Computed values

molybdenum at the (001) twist boundary (Σ5) of fcc rhodium, substituting for Rh, 2.77 solute atoms per nm² by LAK + Landauer transport (remark: the same calculation in r2SCAN missed its lab check on pure metals' clean boundaries; the solute changed the boundary's structure; may not be converged) -> impurity-induced excess boundary resistance (resistance × area) 0.085 fΩ m², RA 0.460 fΩ m², mean electron reflectivity 52.4 %, Landauer conductance divided by cross-sectional area 1.140 ×10¹⁵ S/m²
amorphous Al2O3 on amorphous InGaZnO4, O atom (bonded to 1 Al at 1.76 Å and 2 In at 2.00 to 2.15 Å; 4.5 Å from the defect's centre; 2.0 Å into the amorphous InGaZnO4 from the interface) at an O vacancy with added 2 Cl (charge +2; 1.2 Å into the amorphous InGaZnO4 from the interface) in a stack by PBEsol ΔSCF on HSE06 geometries (remark: atoms' shifts narrowly missed their lab check; one small model of the interface; includes a wider rearrangement of the stack) -> O 1s core-level shift (CLS) referenced to the same atom in the defect-free cell 0.75 eV, initial-state contribution to the O 1s core-level shift relative to the same atom without the defect 0.71 eV, core-hole screening contribution to the O 1s shift with respect to the same atom in the absence of the defect 0.04 eV
nitrogen substituting for oxygen in amorphous indium gallium zinc oxide (In:Ga:Zn = 1:1:4), mean over sites by HSE06 (relaxed in HSE06) (remark: a learned potential made the glass; not checked against measurements, and a related check on crystals missed) -> effective correlation energy U_eff 0.18 eV
amorphous gallium zinc oxide with an atomic Ga:Zn ratio of 2:1, O atom (bonded to 3 Ga; 3.89 Å from the defect) at interstitial H (charge +1; as a hydroxyl; nearest metals Zn at 2.3 Å, Ga at 2.4 Å, Zn at 2.8 Å, Ga at 3.0 Å and Ga at 3.1 Å) by HSE06 on r2SCAN geometries (remark: such values missed their lab check; a learned potential made the glass) -> C_Q (e²qQ/h) of ¹⁷O 6.76 MHz